First-principles data

[r2SCAN+rVV10] glassy Si33.1B3.3O48.3N15.3 (remark: a learned potential made the glass): average Z*(B) = 2.01 e, average Z*(N) = -1.99 e, average Z*(O) = -1.69 e, average Z*(Si) = 3.19 e
[r2SCAN+rVV10] a-Al0.68Mg0.22Si0.1Ox (remark: a learned potential made the glass): average Z*(Al) = 2.71 e, average Z*(Mg) = 2.03 e, average Z*(O) = -1.81 e, average Z*(Si) = 3.10 e
[r2SCAN+rVV10] glassy Si23.1Zn8.3Zr4.7O63.9 (remark: a learned potential made the glass): average Z*(O) = -1.79 e, average Z*(Si) = 3.31 e, average Z*(Zn) = 2.03 e, average Z*(Zr) = 4.44 e
[r2SCAN+rVV10] glassy Al31.2Si7.3O61.5 (remark: a learned potential made the glass): average Z*(Al) = 2.77 e, average Z*(O) = -1.79 e, average Z*(Si) = 3.17 e
[r2SCAN+rVV10] glassy Si27.7B7.9Al3.3Ca2.5O26.4N32.2 (remark: a learned potential made the glass): average Z*(Al) = 2.74 e, average Z*(B) = 2.00 e, average Z*(Ca) = 2.46 e, average Z*(N) = -2.20 e, average Z*(O) = -1.89 e, average Z*(Si) = 3.22 e
[r2SCAN+rVV10] glassy Hf36.5Si1.9O30.8N30.8 (remark: a learned potential made the glass): average Z*(Hf) = 4.91 e, average Z*(N) = -3.33 e, average Z*(O) = -2.73 e, average Z*(Si) = 3.47 e
[r2SCAN+rVV10] glassy germanium-silicon-selenium (29 at.% Ge, 18 at.% Si and 53 at.% Se) (remark: a learned potential made the glass): average Z*(Ge) = 1.49 e, average Z*(Se) = -1.54 e, average Z*(Si) = 2.18 e
[r2SCAN+rVV10] glassy germanium-tellurium-selenium (39 at.% Ge, 32 at.% Te and 29 at.% Se) (remark: a learned potential made the glass): average Z*(Ge) = 2.18 e, average Z*(Se) = -1.71 e, average Z*(Te) = -1.09 e
[r2SCAN+rVV10] glassy Ge2As3Te5 (remark: a learned potential made the glass): average Z*(As) = 0.35 e, average Z*(Ge) = 2.01 e, average Z*(Te) = -1.03 e
[r2SCAN+rVV10] amorphous In46Sn31Si17Ge6 oxide (remark: a learned potential made the glass): average Z*(Ge) = 3.45 e, average Z*(In) = 3.33 e, average Z*(O) = -2.00 e, average Z*(Si) = 3.28 e, average Z*(Sn) = 3.97 e
[r2SCAN+rVV10] glassy Ba8.8O60.9Bi17.1Si13.2 (remark: a learned potential made the glass): average Z*(Ba) = 2.78 e, average Z*(Bi) = 3.67 e, average Z*(O) = -2.14 e, average Z*(Si) = 3.28 e
[r2SCAN+rVV10] glassy silicon-arsenic-tellurium (33 at.% Si, 9 at.% As and 58 at.% Te) (remark: a learned potential made the glass): average Z*(As) = -0.06 e, average Z*(Si) = 1.59 e, average Z*(Te) = -0.87 e
[r2SCAN+rVV10] glassy Si31.7B7.9O30.2N30.2 (remark: a learned potential made the glass): average Z*(B) = 1.99 e, average Z*(N) = -2.13 e, average Z*(O) = -1.81 e, average Z*(Si) = 3.22 e
[r2SCAN+rVV10] glassy Hf28.1Si3.3Ta1.7O66.9 (remark: a learned potential made the glass): average Z*(Hf) = 5.01 e, average Z*(O) = -2.42 e, average Z*(Si) = 3.58 e, average Z*(Ta) = 5.78 e
[r2SCAN+rVV10] glassy Al33.1La3.1Si3.1O60.6 (remark: a learned potential made the glass): average Z*(Al) = 2.75 e, average Z*(La) = 3.91 e, average Z*(O) = -1.87 e, average Z*(Si) = 3.12 e
[r2SCAN+rVV10] amorphous Zr oxynitride with 50% N (remark: a learned potential made the glass): average Z*(N) = -3.50 e, average Z*(O) = -2.84 e, average Z*(Zr) = 5.08 e